Calculated properties

* Ar at the Σ5 symmetric tilt grain boundary on the (310) plane with [001] tilt axis in fcc Cu, solute coverage of one atom per 0.81 nm²: r²SCAN (remark: not checked against measurements) E(solute at its most stable site on either fracture surface) − E(solute on a substitutional site in bulk Cu) -6.05 eV